DD-RSH-CAM predicts that interstitial Cl in Zn4SeS3 [P-43m] (an ordered alloy) has a nearest-neighbour distance d<sub>NN</sub> of Cl (neighbour: Zn), charge -1 of 2.34 angstrom.